DFT results

Calculations on thulium oxide iodide(0 0 1) (space group P4/nmm) with r²SCAN+D4 yield a surface energy of 0.1 J m⁻².
With r²SCAN+rVV10, we obtain for the (11-22) surface of Na-Cd compound Na₇Cd₂ (space group P-3m1) (remark: perhaps lowered by a distortion) a surface energy of 0.3 J m⁻².